Computed values

Interstitial Si in diamond cubic Si (total magnetization (μB): 1 for q = +1, 0 for q = 0, metastable minimum for q = +1) was studied in HISS (remark: one charge is never the lowest (negative U); such values missed their lab check), where its vertical emission energy for radiative capture of an electron by the defect in charge state +1 equals 0.47 eV, its vertical optical transition energy for electron ionization at q = 0 equals 1.21 eV, its vertical emission energy for radiative capture of a hole by the defect in charge state 0 equals 0.20 eV and its vertical photoionization energy for hole emission from charge state +1 equals 0.95 eV.
A C-on-Al substitution in wurtzite AlN (total magnetization (μB): 1 for q = 0, 0 for q = -1) was studied in DD-r²SCAN (remark: such values missed their lab check), where its vertical emission energy for radiative capture of an electron by the defect in charge state 0 equals 0.29 eV, its vertical optical transition energy for electron ionization at q = -1 equals 3.83 eV, its vertical emission energy for radiative capture of a hole by the defect in charge state -1 equals 2.81 eV and its vertical photoionization energy for hole emission from charge state 0 equals 6.36 eV.
The complex formed by interstitial O and a H interstitial in baddeleyite-type HfO2 (total magnetization (μB): 1 for q = -2, 0 for q = -3, metastable minimum for q = -2) was studied in HSE (remark: one charge is never the lowest (negative U); the pair isn't bound at some charges; such energies were too low in their lab check), where its vertical emission energy for radiative capture of an electron by the defect in charge state -2 equals 0.83 eV and its vertical optical transition energy for electron ionization at q = -3 equals 4.43 eV.
P on O's site in β-Ga2O3 (C2/m) (on the O site with 3 Ga neighbours at a mean 1.91 Å, net spin 1 μB at charge 0 and 0 μB at charge -1) was studied in r²SCAN (remark: one charge is never the lowest (negative U); the host also self-traps holes; such energies were too low in their lab check), where its vertical emission energy for radiative capture of a hole by the defect in charge state -1 equals 0.98 eV.
F on O's site next to Mg on Si's site in alpha-quartz SiO2 (P3221) (net spin 1 μB at charge +2 and 0 μB at charge +1) was studied in r²SCAN (remark: it has rearranged away from the named sites; the spin is unsure; one charge would lose its carrier to a band; such energies were too low in their lab check), where its vertical emission energy for radiative capture of an electron by the defect in charge state +2 equals 5.40 eV and its vertical photoionization energy for hole emission from charge state +2 equals 1.21 eV.
Fe on Ga's site next to interstitial N in wurtzite GaN (P63mc) (net spin 4 μB at charge +2 and 3 μB at charge +1) was studied in HISS (remark: may be a broken-symmetry spin state; such values missed their lab check), where its vertical emission energy for radiative capture of an electron by the defect in charge state +2 equals 2.20 eV and its vertical photoionization energy for hole emission from charge state +2 equals 1.86 eV.
A Mg-on-Si substitution in zinc-blende CSi (total magnetization (μB): 2 for q = 0, 1 for q = -1) was studied in DD-r²SCAN (remark: such values missed their lab check), where its vertical emission energy for radiative capture of an electron by the defect in charge state 0 equals 1.29 eV, its vertical optical transition energy for electron ionization at q = -1 equals 1.98 eV, its vertical emission energy for radiative capture of a hole by the defect in charge state -1 equals 0.62 eV and its vertical photoionization energy for hole emission from charge state 0 equals 1.31 eV.
Within HISS, an As-on-O substitution in α-Al2O3 (total magnetization (μB): 1 for q = +2, 0 for q = +1) (remark: one charge is never the lowest (negative U); such values missed their lab check) is found to have a vertical emission energy for radiative capture of an electron by the defect in charge state +2 of 4.29 eV, a vertical optical transition energy for electron ionization at q = +1 of 7.30 eV, a vertical emission energy for radiative capture of a hole by the defect in charge state +1 of 2.15 eV and a vertical photoionization energy for hole emission from charge state +2 of 5.15 eV.
Rh on In's site in bixbyite In2O3 (Ia-3) (on the In site with 6 O neighbours at a mean 2.18 Å, net spin 2 μB at charge +2 and 1 μB at charge +1) was studied in HISS (remark: such values missed their lab check), where its vertical emission energy for radiative capture of an electron by the defect in charge state +2 equals 1.94 eV.
An Au-on-Hf substitution in ordered Hf0.5Zr0.5O2 (No. 7) (total magnetization (μB): 1 for q = -2, 0 for q = -3) was studied in HSE (remark: it has rearranged away from the named sites; such energies were too low in their lab check), where its vertical emission energy for radiative capture of an electron by the defect in charge state -2 equals 0.88 eV and its vertical optical transition energy for electron ionization at q = -3 equals 4.01 eV.
Within HSE, In on P's site in zinc-blende InP (F-43m) (net spin 2 μB at charge +2 and 3 μB at charge +1) (remark: the spin is unsure; such energies were too low in their lab check) is found to have a vertical emission energy for radiative capture of an electron by the defect in charge state +2 of 0.67 eV and a vertical photoionization energy for hole emission from charge state +2 of 0.68 eV.
Within HISS, a Be-on-B substitution in h-BN (total magnetization (μB): 1 for q = 0, 0 for q = -1) (remark: such values missed their lab check) is found to have a vertical emission energy for radiative capture of an electron by the defect in charge state 0 of 4.66 eV, a vertical optical transition energy for electron ionization at q = -1 of 5.71 eV, a vertical emission energy for radiative capture of a hole by the defect in charge state -1 of 0.55 eV and a vertical photoionization energy for hole emission from charge state 0 of 1.60 eV.
A substitutional Pd atom in cubic diamond (C) (total magnetization (μB): 2 for q = 0, 3 for q = -1) was studied in r²SCAN (remark: the spin is unsure; such energies were too low in their lab check), where its vertical emission energy for radiative capture of an electron by the defect in charge state 0 equals 1.18 eV, its vertical optical transition energy for electron ionization at q = -1 equals 1.55 eV, its vertical emission energy for radiative capture of a hole by the defect in charge state -1 equals 2.80 eV and its vertical photoionization energy for hole emission from charge state 0 equals 3.17 eV.
Within HISS, a Cd-on-Sn substitution in tetragonal rutile O2Sn (total magnetization (μB): 2 for q = 0, 1 for q = -1) (remark: such values missed their lab check) is found to have a vertical emission energy for radiative capture of an electron by the defect in charge state 0 of 1.03 eV, a vertical optical transition energy for electron ionization at q = -1 of 3.53 eV, a vertical emission energy for radiative capture of a hole by the defect in charge state -1 of 0.52 eV and a vertical photoionization energy for hole emission from charge state 0 of 3.02 eV.
A Mn-on-Ti substitution in rutile O2Ti (No. 136) (total magnetization (μB): 3 for q = 0, 4 for q = -1) was studied in HISS (remark: depends on the cell's size; such values missed their lab check), where its vertical emission energy for radiative capture of an electron by the defect in charge state 0 equals 1.11 eV and its vertical optical transition energy for electron ionization at q = -1 equals 3.64 eV.
Cu on Y's site in cubic Y2O3 (Ia-3) (on the Y site with 6 O neighbours at a mean 2.28 Å, net spin 1 μB at charge +1 and 2 μB at charge 0, in a metastable form at charge 0) was studied in DD-r²SCAN (remark: such values missed their lab check), where its vertical emission energy for radiative capture of an electron by the defect in charge state +1 equals 3.98 eV and its vertical optical transition energy for electron ionization at q = 0 equals 6.49 eV.
The complex formed by a Ti-on-Si substitution and a C-on-Si substitution in beta-N4Si3 (No. 176) (total magnetization (μB): 0 for q = -2, 1 for q = -3, metastable minimum for q = -3) was studied in DD-r²SCAN (remark: the spin is unsure; such values missed their lab check), where its vertical emission energy for radiative capture of an electron by the defect in charge state -2 equals 0.72 eV, its vertical optical transition energy for electron ionization at q = -3 equals 2.24 eV, its vertical emission energy for radiative capture of a hole by the defect in charge state -3 equals 4.71 eV and its vertical photoionization energy for hole emission from charge state -2 equals 6.23 eV.
Within HISS, Sn on Zr's site in monoclinic ZrO2 (P21/c) (net spin 1 μB at charge -1 and 0 μB at charge -2) (remark: one charge is never the lowest (negative U); such values missed their lab check) is found to have a vertical emission energy for radiative capture of an electron by the defect in charge state -1 of 0.17 eV and a vertical optical transition energy for electron ionization at q = -2 of 2.59 eV.